Simulation summary

| compound | system | theory | remark | isotropic HFCC for lanthanum-139 [MHz] | ¹³⁹La dipolar hyperfine term A_dip (A∥ = A_iso + 2A_dip) [MHz] |
|---|---|---|---|---|---|
| hexagonal La2O3 | vacancy on the O sublattice paired with Hf at the La position, charge 0, spin 1/2, on the O site with 4 La at a mean 2.39 Å, about Cs symmetry, nucleus: La with 7 O at 2.36 to 2.69 Å, 3.9 Å from the atom with the most spin, mean of 2 alike | PBEsol on HSE06 geometries | hardly checked against measurements for such a metal; this charge is never the stable one; the orbital term is left out, and may be large; the isotropic part lacks core polarization | 6.61 | 0.43 |